Calculated properties

alpha-quartz germanium dioxide, Hf_Ge, charge +1, spin 1/2, about C1 symmetry, nucleus: Ge with 4 O at 1.73 to 1.76 Å, 3.59 Å from the atom with the most spin; DD-PBE0 on HSE06 geometries; quadrupole coupling eQVzz/h of ⁷³Ge: -18.7 MHz; net spin on the atom (in its Voronoi cell): -0.001 electrons